Computed values

| Compound | Space group | Theory | Result |
|---|---|---|---|
| CoFeTeO₆ | No. 102 | r2SCAN+U | density 5.88 g cm⁻³ |
| rubidium potassium aluminum fluoride (Rb₂KAlF₆) | No. 164 | DFT-HSE06 | V/N 21.3 Å³ per atom |
| Zn₂SnGeN₄ | No. 111 | DFT-r2SCAN | magnetic moment per atom 0.00 Bohr magnetons per atom |
| calcium nitride bromide (Ca₂NBr) | No. 166 | r2SCAN+rVV10 | V/N 20.1 Å³ per atom |
| potassium copper manganese telluride (K₃CuMn₂Te₄) | No. 8 | DFT-r2SCAN | density 3.95 g cm⁻³; energy above the lowest-energy combination of other phases 93 meV per atom; cohesive energy (E_coh) 3.02 eV/atom |
| scandium cobalt nickel carbide (Sc₃Co₂NiC₃) | No. 40 | DFT-r2SCAN | maximum magnetic moment on an individual atom 1.40 Bohr magnetons; spontaneous magnetization 0.05 T; magnitude of the spin polarization at the Fermi level 15 %; min(E_non-FM) − E_FM -43 meV per magnetic atom |
| lithium zinc aluminum telluride (LiZn₂AlTe₄) | No. 82 | r2SCAN+rVV10 | density 4.90 g cm⁻³; cohesive energy (E_coh) 3.01 eV/atom |
| calcium tin chloride (CaSn₂Cl₆) | No. 38 | r2SCAN+rVV10 | density 3.62 g cm⁻³; energy above the lowest-energy combination of other phases 13 meV per atom; cohesive energy (E_coh) 3.63 eV/atom |